Computed values

With r2SCAN meta-GGA, we obtain for löllingite (FeAs2) a G-modulus of 127 GPa and a Young's modulus of 297 GPa.